Computed values

Compound & Space group & System & Theory & Remark & Result \\
\hline
α-quartz SiO2 & P3_221 & P-H pair (P_Si–H_i), charge -1, spin 1/2, about C1 symmetry, nucleus: O with 1 Si at 1.59 Å and 1 P at 1.73 Å, 1.73 Å from the atom with the most spin & hybrid DFT (HSE06) & this charge is never the stable one & ¹⁷O Fermi contact term -35.3 MHz; anisotropic ¹⁷O hyperfine coupling constant b (A∥ = a + 2b) -14.8 MHz; ¹⁷O quadrupole coupling constant -5.45 MHz; nuclear quadrupole coupling asymmetry η 0.73; atomic spin population (Voronoi partitioning) 0.091 electrons; atomic s spin population ρ_s (PAW sphere) 0.004 electrons \\
the second intermediate in the aqueous cleavage of the Si-N bond of Si(NHSiH3)2F-NHSiH3 (a cluster model of silicon nitride) by water (helped by NH4⁺) & - & 3 further explicit waters, etchant at 1 mol/L, associative path; at this point: adduct & B3LYP-D4/C-PCM & - & d(Si–N) for the bond to the leaving group 1.884 Å; new-bond length d(Si–O) 1.862 Å; entering group–reaction centre–leaving group bond angle 89 degrees \\
Ni impurity at the hcp Ru (10-12)[1-210] symmetric tilt GB & - & substituting for Ru, 5.84 solute atoms per nm² & LAK + Landauer transport & the same calculation in r2SCAN missed its lab check on pure metals' clean boundaries; may not be converged & additional specific resistance due to the solute -0.091 fΩ m²; RA product 0.459 fΩ m²; mean electron reflection probability 44.5 %; Landauer–Büttiker conductance per unit area 0.9701 ×10¹⁵ S/m² \\
interfacial F in the Mo(110)/Ta-TaN(0001) coincidence interface (Ta-terminated TaN, WC structure type) & - & one solute atom per 1.05 nm², matched at 15:14 surface cells, rotated by 0.4°, TaN strained by 1.4% and -0.7% & DFT (r2SCAN) & not checked against measurements; an idealized interface, with no sites tried inside the TaN & ΔE_seg for the most stable segregation site, bulk Mo substitutional reference (negative = attractive) -1.91 eV \\
amorphous InGaZnO4 (cooled at 3 K/ps) & - & O atom (bonded to 1 In, 1 Ga and 1 Zn; 3.08 Å from the defect) at an O vacancy (charge +2; the missing O was bonded to 2 In and 2 Ga; nearest metals Ga at 2.0 Å, Ga at 2.3 Å, In at 2.5 Å, In at 2.5 Å and Ga at 3.0 Å) & HSE06 on r²SCAN geometries & such values missed their lab check; a learned potential made the glass & ¹⁷O quadrupole coupling constant (C_Q) 5.35 MHz \\
clean Si0.75Ge0.25(001)-2×1 & - & band of the symmetric stretch of H bonded to two Si (one mode per cell) at the reacting site after the step Si2H6(g) → Si2H5* + H* (at the two atoms of one dimer (bare Si and bare Si)), 2.4 nm² cell & DFT (PBEsol) & the product may have lower forms & harmonic wavenumber 986 cm⁻¹ \\
amorphous In-Ga-Zn-O (In:Ga:Zn = 10:1:1) & - & In atom (bonded to 6 O at 2.12 to 2.31 Å), defect-free, quenched sample 2 & LAK on r²SCAN geometries & such values missed their lab check, which had only other elements; a learned potential made the glass & C_Q(¹¹⁵In) 165 MHz \\
the gas-phase dissociative ionization e⁻ + GeH3I → GeH3 + I⁺ + 2 e⁻ & - & - & PBE0-D3(BJ)//ωB97X-D3(BJ) & not checked against measurements & thermochemical threshold at 0 K 13.22 eV \\
C impurity at the bcc Mo Σ9 (114)[1-10] symmetric tilt GB & - & interstitial, 4.75 solute atoms per nm² & LAK + Landauer transport & the same calculation in r2SCAN missed its lab check on pure metals' clean boundaries & additional specific resistance due to the solute 0.224 fΩ m²; RA product 1.18 fΩ m²; mean electron reflection probability 58.3 %; Landauer–Büttiker conductance per unit area 0.4937 ×10¹⁵ S/m² \\
initially clean m-ZrO2(-111) after O → 2 F exchange at 3.0 O sites per nm² & - & reaction O(surface) + 2 HF(g) → 2 F(surface) + H2O(g), 1.33 nm² cell & r²SCAN+rVV10 & not checked against measurements & ΔE_r averaged over coverage from 0 to this value -2.36 eV; average reaction energy from 1.5 per nm² to this coverage -2.12 eV \\
the gas-phase reaction Al(dmap)(CH3)2 → Al(CH3N(CH2)CH2CH(CH3)O)(CH3) + CH4 & - & dmap: 1-dimethylamino-2-propoxide & r²SCAN+rVV10//PBE0-D3(BJ) & the same calculation in ωB97M-V missed its lab check on main-group barriers & Eyring activation enthalpy at 298 K (single step) 222.2 kJ mol⁻¹ \\
amorphous Al2O3 with 7.2 OH per nm² & - & reaction Si3H8 → SiH(SiH3)2* + H*, 1.11 nm² cell, gas at 10 Pa & transition-state theory on HSE06-D3(BJ)//r²SCAN+rVV10 & r2SCAN+rVV10 missed its lab check on sticking probabilities; a higher saddle may lie on the way; a product has no bond to the surface, and might desorb; includes a surface proton's move; one patch of a glass that a learned potential made; the product can fall back, so it assumes a further step that takes 1 s; the slab has a lower form; with estimated vibrations & lg(r_net / s⁻¹) per site, competing pathways excluded, T = 150 °C -11.8; lg(r_net / s⁻¹) per site, competing pathways excluded, T = 250 °C -12.4; lg(r_net / s⁻¹) per site, competing pathways excluded, T = 350 °C -12.8; lg(r_net / s⁻¹) per site, competing pathways excluded, T = 450 °C -13.0 \\
slab model of the monoclinic HfO2 (010) surface (P21/c, free-standing, 5 cation layers) & - & bare & PBEsol on r²SCAN+rVV10 geometries & not checked against measurements; it may have no barrier to the lower form; only metastable & surface formation energy (mean of both faces) 1.82 J/m^2; excess energy over the monoclinic bulk crystal (space group P21/c) 598.6 meV per cation; size of the vacuum-level shift from one face to the other 0.06 eV \\
dissociation of adsorbed cyclo[CH(SiCl2)CHCHCHCH] into adsorbed Cp and SiCl2 on the Si-terminated (10-11) surface of hexagonal MoSi2 & - & - & rev-vdW-DF2 & - & TS Si···C distance (bond cleavage) 2.80 Å; magnitude of the TS imaginary frequency with the slab atoms held fixed 193 cm⁻¹; Bader charge on the adsorbate in the transition state (net) -1.07 e; ZPE correction to the forward barrier -0.05 eV \\
reaction Ti(N(CH3)2)4* → Ti(CH3NCH2)(N(CH3)2)3* + H* on Al-terminated Al3Ti(110) & - & - & rev-vdW-DF2 & the barrier may be too low, as DFT didn't follow the whole path & TS C···H distance (bond cleavage) 1.70 Å; magnitude of the TS imaginary frequency with the slab atoms held fixed 1052 cm⁻¹; Bader charge on the adsorbate in the transition state (net) -1.29 e; ZPE correction to the forward barrier -0.22 eV \\
amorphous In-Ga-Zn-O (In:Ga:Zn = 1:4:1) & - & O atom (bonded to 2 Ga and 1 Zn; 3.52 Å from the defect) at interstitial H (charge -1; as H on metal; nearest metals Ga at 1.6 Å, Ga at 1.7 Å, Ga at 2.9 Å, Ga at 3.1 Å and Ga at 3.2 Å) & LAK on r²SCAN geometries & such values missed their lab check; a learned potential made the glass; usually not the lowest form at this charge; the sign means little, as η is near 1 & ¹⁷O quadrupole coupling constant (C_Q) -4.55 MHz \\